Simulation summary

LC-ωPBE-D3(BJ)/SMD//B3LYP-D4 gives the aqueous cleavage of the Sn-O bond of Sn(CH3)(OH)2-OSn(OH)2CH3 (a cluster model of a tin-oxo resist) by HF2⁻ with NH4⁺ (1 M pre-complexed etchant, +3 explicit H2O, new metal-ligand bond forms first) (remark: this method missed its lab check; includes the metal's uptake of water; the metal may hold too few waters; forms with a further bridge, which can be much lower, were left out) a ΔG of INT3 vs. separated reactants (bond intact, new ligand other than H2O on the metal, 25 °C) of -66.7 kJ/mol, a ΔG(isolated reactants → Sn–O cleavage TS4) at 25 °C of -33.4 kJ/mol and a G_rel of the product complex (25 °C, reference: infinitely separated reactants) of -49.0 kJ/mol.

r2SCAN-D4/SMD//B3LYP-D4 predicts that the aqueous cleavage of the Si-O bond of Si(OH)2F-OSi(OH)3 (a cluster model of SiO2) by acid hydrolysis with H3O⁺ (1 further explicit water, etchant at 1 mol/L, associative path) (remark: this method missed its lab check; with so few waters the separated reactants lie too high, so the etchant seems too reactive) has a relative Gibbs energy of intermediate 3 (adduct, 25 °C, separated reactants = 0) of 89.0 kJ/mol and a G_rel of the product complex (25 °C, reference: infinitely separated reactants) of 49.2 kJ/mol.

ωB97M-V/SMD//B3LYP-D4 predicts that Si–N bond cleavage in Si(OH)3-N(CH3)SiH3 (a cluster model of SiCN) by F⁻ in aqueous solution (associative attack at 1 molar etchant, with 3 more water molecules included explicitly) (remark: this method missed its lab check) has a relative Gibbs energy of intermediate 3 (adduct, 25 °C, separated reactants = 0) of 35.7 kJ/mol, a ΔG(isolated reactants → Si–N cleavage TS4) at 25 °C of 38.4 kJ/mol and a G_rel of the product complex (25 °C, reference: infinitely separated reactants) of -6.8 kJ/mol.

r2SCAN-D4/SMD//B3LYP-D4 gives HF/H3O⁺ cleavage of the Si-O bond in Si(C6H5)(OH)2-OSiH3, a cluster model of a low-k film or silane monolayer, in aqueous solution (associative mechanism, 3 additional explicit waters, preformed etchant complex at 1 mol/L) (remark: this method missed its lab check) a relative Gibbs energy of intermediate 3 (adduct, 25 °C, separated reactants = 0) of 38.9 kJ/mol and a G_rel of the product complex (25 °C, reference: infinitely separated reactants) of 2.5 kJ/mol.

ωB97M-V/C-PCM//B3LYP-D4 gives the cleavage of the Sc–O bond by aqueous HF2⁻ in the ScCl2(H2O)-OSc(OH)2(H2O) cluster model of Sc2O3 (3 additional explicit waters, etchant concentration 1 mol/L, via initial coordination of the entering group to the metal) (remark: this method missed its lab check; includes the metal's uptake of water; the metal may hold too few waters; forms with a further bridge, which can be much lower, were left out) a ΔG of INT3 vs. separated reactants (bond intact, new ligand other than H2O on the metal, 25 °C) of -177.1 kJ/mol, a ΔG(isolated reactants → Sc–O cleavage TS4) at 25 °C of -152.7 kJ/mol and a G_rel of the product complex (25 °C, reference: infinitely separated reactants) of -188.2 kJ/mol.

r2SCAN-D4/SMD//B3LYP-D4 predicts that Zr–O bond cleavage in the zirconium silicate cluster model Zr(OH)3–OSi(OH)3 by aqueous H2O2 with the reagent's O–O bond left intact (3 additional explicit waters, etchant concentration 1 mol/L, via initial coordination of the entering group to the metal) (remark: this method missed its lab check; includes the metal's uptake of water; the metal may hold too few waters; forms with a further bridge, which can be much lower, were left out) has a ΔG of INT3 vs. separated reactants (bond intact, new ligand other than H2O on the metal, 25 °C) of -69.5 kJ/mol, a Gibbs free energy change at 25 °C from the separated reactants to transition state 4 (in which 2 H transfers occur) of -38.1 kJ/mol, a ΔG(INT4) vs. separated reactants, bond intact and a new non-water ligand on the metal, 25 °C of -38.1 kJ/mol, a free energy of TS5 (Zr-O bond breaking) at 25 °C with respect to the separated reactants of -21.3 kJ/mol and a G_rel of the product complex (25 °C, reference: infinitely separated reactants) of -39.0 kJ/mol.

ωB97M-V/C-PCM//B3LYP-D4 gives aqueous-phase scission of the vanadium–oxygen bond in VO(OH)2-OVO(OH)2 (a molecular model for V2O5) by H2O2 (whose oxygen–oxygen bond stays intact) (3 additional explicit waters, etchant concentration 1 mol/L, via initial coordination of the entering group to the metal) (remark: this method missed its lab check; includes the metal's uptake of water; the metal may hold too few waters; forms with a further bridge, which can be much lower, were left out) a ΔG of INT3 vs. separated reactants (bond intact, new ligand other than H2O on the metal, 25 °C) of -2.7 kJ/mol, a ΔG(isolated reactants → V–O cleavage TS4) at 25 °C of 35.0 kJ/mol and a G_rel of the product complex (25 °C, reference: infinitely separated reactants) of 20.3 kJ/mol.

ωB97M-V/C-PCM//B3LYP-D4 predicts that H3PO4-facilitated water attack on cluster-modeled SiO2 (Si(OH)F2-OSi(OH)3) with Si-O bond rupture in an aqueous medium (associative attack at 1 molar etchant, with 3 more water molecules included explicitly) (remark: this method missed its lab check) has a relative Gibbs energy of intermediate 3 (adduct, 25 °C, separated reactants = 0) of 37.9 kJ/mol.

ωB97M-V/C-PCM//B3LYP-D4 gives Si–N bond cleavage in the silicon oxynitride cluster model Si(OSiH3)(NH2)2-NHSiH3 by H2F3⁻ in aqueous solution (associative attack at 1 molar etchant, with 3 more water molecules included explicitly) (remark: this method missed its lab check) a relative Gibbs energy of intermediate 3 (adduct, 25 °C, separated reactants = 0) of -65.2 kJ/mol, a ΔG of adduct intermediate IM4 with respect to the separate reactants at 25 °C of -22.6 kJ/mol, a Gibbs free energy of TS5 (H transfer) relative to the separated reactants at 25 °C of -16.4 kJ/mol, a Gibbs free energy of the fifth intermediate (adduct) relative to the separated reactants at 25 °C of -18.2 kJ/mol, a Gibbs free energy of TS6 (Si-N bond cleavage) relative to the separated reactants at 25 °C of -10.9 kJ/mol and a G_rel of the product complex (25 °C, reference: infinitely separated reactants) of -89.7 kJ/mol.

PBE0-D3(BJ)/SMD//B3LYP-D4 predicts that the aqueous oxidation of the Si-H bond of SiH(NH2)2-H (a cluster model of hydrogen-rich nitride or polysilazane) by HO2⁻ (reactants plus 3 explicit H2O, etchant conc. 1 M, multistep oxidative route) (remark: this method missed its lab check) has a relative Gibbs energy of intermediate 3 (adduct, 25 °C, separated reactants = 0) of -17.5 kJ/mol, a Gibbs energy of the fourth transition state relative to the separated reactants (H-O forms, Si-H breaks, O-O breaks and H transfer, 25 °C) of 43.8 kJ/mol and a G_rel of the product complex (25 °C, reference: infinitely separated reactants) of -435.8 kJ/mol.

ωB97M-V/SMD//B3LYP-D4 gives In-P cleavage by aqueous acetic acid in an In(OH)2(H2O)-PH2 cluster representing InP (3 additional explicit waters, etchant concentration 1 mol/L, via initial coordination of the entering group to the metal) (remark: this method missed its lab check; includes the metal's uptake of water; the metal may hold too few waters) a ΔG of INT3 vs. separated reactants (bond intact, new ligand other than H2O on the metal, 25 °C) of -5.9 kJ/mol, a ΔG(isolated reactants → In–O cleavage TS4) at 25 °C of 6.1 kJ/mol, a ΔG(INT4) vs. separated reactants, bond intact and a new non-water ligand on the metal, 25 °C of -3.7 kJ/mol, a free energy of TS5 (In-P bond breaking) at 25 °C with respect to the separated reactants of -2.4 kJ/mol and a G_rel of the product complex (25 °C, reference: infinitely separated reactants) of -19.0 kJ/mol.

r2SCAN-D4/SMD//B3LYP-D4 predicts that Sc–O bond cleavage in the scandium silicate cluster model Sc(OH)2(H2O)–OSi(OH)3 by aqueous H2O2 with the reagent's O–O bond left intact (3 additional explicit waters, etchant concentration 1 mol/L, via initial coordination of the entering group to the metal) (remark: this method missed its lab check; includes the metal's uptake of water; the metal may hold too few waters; forms with a further bridge, which can be much lower, were left out) has a ΔG of INT3 vs. separated reactants (bond intact, new ligand other than H2O on the metal, 25 °C) of -41.4 kJ/mol, a ΔG(isolated reactants → Sc–O cleavage TS4) at 25 °C of -28.3 kJ/mol and a G_rel of the product complex (25 °C, reference: infinitely separated reactants) of -53.0 kJ/mol.